DFT results

At the transition-state theory on HSE06-D3(BJ)//r2SCAN+rVV10 level, the reaction O-MoCl4* + MeOH → O-MoCl3(OMe)* + HCl (co-reactant's ligand exchange; following O-H* + MoCl5 → O-MoCl4* + HCl; the grafted Mo is bonded to one O of the surface) on hydroxylated α-cristobalite SiO2(101) with 4.9 single silanols per nm² (slab model with a 1.63 nm² lateral cell) (remark: r2SCAN+rVV10 missed its lab check on barriers; the products lie above the transition state; the saddle may be that of another motion) shows a log10 of the rate of crossing the barrier in s⁻¹ (from the gas at 1 Torr, per free site, 200 °C) of 2.9, a log10 of the rate of crossing the barrier in s⁻¹ (from the gas at 1 Torr, per free site, 300 °C) of 2.4, a log10 of the rate of crossing the barrier in s⁻¹ (from the gas at 1 Torr, per free site, 400 °C) of 2.1, a log10 of the rate constant of crossing the barrier in s⁻¹ (from the adsorbed state, 100 °C) of 3.5, a log10 of the rate constant of crossing the barrier in s⁻¹ (from the adsorbed state, 200 °C) of 5.4 and a log10 of the rate constant of crossing the barrier in s⁻¹ (from the adsorbed state, 300 °C) of 6.6.
According to transition-state theory on HSE06-D3(BJ)//r2SCAN+rVV10, the reaction SiH3CH3(g) → SiH2CH3* + H* (dissociative adsorption) at the two atoms of one dimer (bare Si and bare Si) on clean silicon (001) 2×1 surface under an equibiaxial in-plane strain of +3.0% (slab model with a 2.51 nm² lateral cell) (remark: r2SCAN+rVV10 missed its lab check on barriers) has a log10 of the rate of crossing the barrier in s⁻¹ (from the gas at 1 Torr, per free site, 400 °C) of 4.7, a log10 of the rate of crossing the barrier in s⁻¹ (from the gas at 1 Torr, per free site, 600 °C) of 4.1, a log10 of the rate of crossing the barrier in s⁻¹ (from the gas at 1 Torr, per free site, 800 °C) of 3.7, a log10 of the rate of crossing the barrier in s⁻¹ (from the gas at 1 Torr, per free site, 1000 °C) of 3.5, a log10 of the rate constant of crossing the barrier in s⁻¹ (from the adsorbed state, 400 °C) of 10.4 and a log10 of the rate constant of crossing the barrier in s⁻¹ (from the adsorbed state, 600 °C) of 10.8.
At the transition-state theory on rev-vdW-DF2//r2SCAN+rVV10 level, the etch step (*Ge)2SiCl2 + HCl(g) → (*Ge)SiCl3 + *GeH (HCl breaking the Si-Ge back bond; once the site has reacted with 1 Cl2) on Cl-covered Si0.5Ge0.5(100) surface (2×1, 1 Cl on each dimer atom) (Si site with initial bond lengths Si-Cl 2.03, 2.09 Å and Si-Ge 2.37, 2.43 Å, breaking the 2.37 Å bond, 1.22 nm² cell) (remark: r2SCAN+rVV10 missed its lab check on barriers; a lower path may exist; includes the strain of a crowded layer; one random arrangement of the alloy; other bonds change too) shows a log10 of the rate of crossing the barrier in s⁻¹ (from the gas at 1 Torr, per free site, 25 °C) of -19.2, a log10 of the rate of crossing the barrier in s⁻¹ (from the gas at 1 Torr, per free site, 250 °C) of -10.0, a log10 of the rate of crossing the barrier in s⁻¹ (from the gas at 1 Torr, per free site, 600 °C) of -5.0, a log10 of the rate constant of crossing the barrier in s⁻¹ (from the adsorbed state, 25 °C) of -12.9 and a log10 of the rate constant of crossing the barrier in s⁻¹ (from the adsorbed state, 250 °C) of -2.7.
At the transition-state theory on ωB97M-V//r2SCAN+rVV10 with a CCSD(T) cluster correction level, the etch step (*N)2(*NH)Si(NH2) + HI(g) → (*N)2(*NH)SiI + NH3(g) (HI replacing NH2) on β-Si3N4 (0001) slab with 6.0 surface NH2 and 6.0 surface NH per square nanometer (periodic surface cell, 1.50 nm² in area) (remark: r2SCAN+rVV10 missed its lab check on barriers; a higher saddle may lie on the way; the saddle covers only a later part of the step; the saddle may be that of another motion) shows a log10 of the rate of crossing the barrier in s⁻¹ (from the gas at 1 Torr, per free site, 25 °C) of -15.9, a log10 of the rate of crossing the barrier in s⁻¹ (from the gas at 1 Torr, per free site, 250 °C) of -7.7, a log10 of the rate of crossing the barrier in s⁻¹ (from the gas at 1 Torr, per free site, 600 °C) of -3.3, a log10 of the rate constant of crossing the barrier in s⁻¹ (from the start of the path, 25 °C) of -20.4, a log10 of the rate constant of crossing the barrier in s⁻¹ (from the start of the path, 250 °C) of -5.7 and a log10 of the rate constant of crossing the barrier in s⁻¹ (from the start of the path, 600 °C) of 2.2.